Computed values

Crystal & Space group & Case & Theory & Remark & Result \\
\hline
monoclinic CuAgGeS3 & Cm & under biaxial strain of -2.25% in the (001) plane, other dimensions fixed & DFT (PBEsol) & - & strain energy per atom 10.90 meV/atom; ⟨σ∥⟩ (tension positive) -3.975 GPa \\
Ba2BiTaO6 & R-3 & at 9 GPa & DFT (PBEsol) & - & static dielectric constant 46.8 \\
HgB4O7 & Cmcm & - & DFT (r2SCAN) & - & bulk modulus K 217 GPa \\
tetragonal LaCr2Si2 & I4/mmm & - & DFT (PBEsol) & not the ground state & density ρ 5.712 g cm⁻³; average nearest-neighbor distance 2.565 Å; a 4.109 Å; unit-cell parameter c 10.30 Å; ⟨d⟩ from the La site to its 16 NNs 3.242 Å \\
cubic MoGaF6 & Fm-3m & - & DFT (PBEsol) & - & magnetic moment per atom 0.38 μ_B/atom \\
monoclinic NbMo3 & P21/m & - & DFT (r2SCAN) & - & heat of formation 0.26 eV/atom \\
trigonal Ti2C & P-3m1 & - & DFT (r2SCAN) & - & atomic volume 13.3 Å^3/atom \\
orthorhombic FeGaIn & Pmmm & ferromagnetic configuration & DFT (r2SCAN) & - & magnetic moment per atom 0.62 μ_B/atom \\
TiCo2Sn & P4/mmm & -0.5% biaxial strain in the (001) plane & DFT (r2SCAN) & without LO-TO splitting & highest-frequency Γ mode without LO–TO splitting 310 cm⁻¹ \\
tetragonal ordered Pt3Al0.5In0.5 & I4/mmm & - & hybrid DFT (HSE06) & - & density of states within about 0.4 eV of the Fermi energy 0.517 states/eV per atom \\
monoclinic Sr2SiCN4 & C2/m & - & WC & doubtful: it includes the strain energy of another functional's geometry & heat of formation -0.70 eV/atom \\
tetragonal CoSe & P42/mmc & - & hybrid DFT (HSE06) & - & density of states within about 0.2 eV of the Fermi energy 0.569 states/eV per atom; mean Fermi speed 4.414 10⁵ m/s \\